DFT results

Cs2YPaSe4 in P2/m; r2SCAN+rVV10; n(Cs 5p) per atom summed over filled states 6.0; EF-referenced center of mass of the occupied Cs 5p partial DOS -10.45 eV; n(Y 4d) per atom summed over filled states 1.8; n(Pa 6d) per atom summed over filled states 2.4; n(Pa 5f) per atom summed over filled states 1.9; EF-referenced center of mass of the occupied Pa 5f partial DOS -0.88 eV
Y3Pd7As4 in C2/m; r2SCAN; n(Y 4d) per atom summed over filled states 2.0; EF-referenced center of mass of the occupied Y 4d partial DOS -2.88 eV; n(Pd 4d) per atom summed over filled states 9.3; EF-referenced center of mass of the occupied Pd 4d partial DOS -3.22 eV; n(As 4s) per atom summed over filled states 1.5; EF-referenced center of mass of the occupied As 4s partial DOS -11.86 eV
Sc2PdGe in Fm-3m; r2SCAN; n(Sc 3d) per atom summed over filled states 1.8; EF-referenced center of mass of the occupied Sc 3d partial DOS -2.51 eV; n(Pd 4d) per atom summed over filled states 9.3; EF-referenced center of mass of the occupied Pd 4d partial DOS -3.64 eV; n(Ge 4s) per atom summed over filled states 1.5; EF-referenced center of mass of the occupied Ge 4s partial DOS -9.15 eV
Cs3Ag2CdCl9 in P-3m1; r2SCAN+rVV10; n(Cl 3p) per atom summed over filled states 5.6; EF-referenced center of mass of the occupied Cl 3p partial DOS -2.16 eV
Zr6RuAs2 in P-62m; r2SCAN; n(As 4p) per atom summed over filled states 3.8; EF-referenced center of mass of the occupied As 4p partial DOS -3.83 eV
PdPaBr6 in C2/m; r2SCAN+rVV10; n(Pd 4d) per atom summed over filled states 9.1; occupied Pd 4d band center relative to the valence band maximum -1.51 eV; n(Pa 6d) per atom summed over filled states 2.6; n(Pa 5f) per atom summed over filled states 1.7; occupied Pa 5f band center relative to the valence band maximum -2.08 eV; n(Br 4p) per atom summed over filled states 5.1
KWCl6 in C2/c; r2SCAN+U+rVV10; n(K 3p) per atom summed over filled states 6.0; occupied K 3p band center relative to the valence band maximum -12.38 eV; n(W 5d) per atom summed over filled states 4.1; n(Cl 3p) per atom summed over filled states 5.4; occupied Cl 3p band center relative to the valence band maximum -2.50 eV
Na2Ti3Cl8 in C2/m; r2SCAN+U; n(Ti 3d) per atom summed over filled states 2.6; occupied Ti 3d band center relative to the valence band maximum -1.37 eV; n(Cl 3p) per atom summed over filled states 5.6; occupied Cl 3p band center relative to the valence band maximum -4.44 eV
CaLaRh2Al4 in Amm2; r2SCAN; n(Al 3p) per atom summed over filled states 2.2; EF-referenced center of mass of the occupied Al 3p partial DOS -2.76 eV
Mg6AgGa in I4/mmm; r2SCAN; n(Ag 4d) per atom summed over filled states 9.9; EF-referenced center of mass of the occupied Ag 4d partial DOS -5.57 eV; n(Ga 4s) per atom summed over filled states 1.7; EF-referenced center of mass of the occupied Ga 4s partial DOS -6.31 eV; n(Ga 4p) per atom summed over filled states 3.6; EF-referenced center of mass of the occupied Ga 4p partial DOS -2.79 eV
Ca5In2 in Ibam; r2SCAN; n(In 5s) per atom summed over filled states 1.6; EF-referenced center of mass of the occupied In 5s partial DOS -5.13 eV; n(In 5p) per atom summed over filled states 4.0; EF-referenced center of mass of the occupied In 5p partial DOS -0.98 eV
Ru2B3 in P63/mmc; r2SCAN; n(Ru 4d) per atom summed over filled states 7.1; EF-referenced center of mass of the occupied Ru 4d partial DOS -4.13 eV; n(B 2p) per atom summed over filled states 2.3; EF-referenced center of mass of the occupied B 2p partial DOS -5.31 eV
Mg3Rh2Ga9 in Immm; r2SCAN; n(Rh 4d) per atom summed over filled states 8.5; EF-referenced center of mass of the occupied Rh 4d partial DOS -2.80 eV; n(Ga 4s) per atom summed over filled states 1.1; EF-referenced center of mass of the occupied Ga 4s partial DOS -6.93 eV; n(Ga 4p) per atom summed over filled states 2.4; EF-referenced center of mass of the occupied Ga 4p partial DOS -3.88 eV
AgHgAsS3 in Cc; r2SCAN; n(As 4p) per atom summed over filled states 2.7; n(S 3p) per atom summed over filled states 4.7; occupied S 3p band center relative to the valence band maximum -2.77 eV
Rb3AuGe4 in Pmmn; r2SCAN; n(Rb 4p) per atom summed over filled states 6.0; occupied Rb 4p band center relative to the valence band maximum -12.14 eV; n(Au 5d) per atom summed over filled states 9.7; occupied Au 5d band center relative to the valence band maximum -4.08 eV; n(Ge 4s) per atom summed over filled states 1.6; occupied Ge 4s band center relative to the valence band maximum -7.16 eV
C20H18 in P-1; r2SCAN+rVV10; n(C 2p) per atom summed over filled states 3.1; occupied C 2p band center relative to the valence band maximum -4.98 eV; n(H 1s) per atom summed over filled states 0.7; occupied H 1s band center relative to the valence band maximum -5.81 eV